DFT results

Compound  System  Functional  Remark  Result
A-type La2O3  point defect Pd_La  r2SCAN  this charge state isn't settled  net atomic charge of Pd from Bader analysis, defect charge state +3 1.30 e
α-phase PdCl2(110)  top Pd atom (originally bonded to 4 Cl) carrying 1 CO, in-plane supercell area: 1.55 nm2  r²SCAN+rVV10  -  Bader charge q of the palladium atom 0.74 e; total Bader charge of the ligands 0.08 e; outward relaxation of the Pd atom 0.93 Å; smallest bond length linking the palladium atom to the surface 2.34 Å; number of unbroken bonds between the Pd atom and the surface 3
ZnO  point defect Pd_i  r2SCAN  -  net atomic charge of Pd from Bader analysis, defect charge state +3 1.02 e; net atomic charge of Pd from Bader analysis, defect charge state +1 0.37 e; net atomic charge of Pd from Bader analysis, defect charge state 0 0.00 e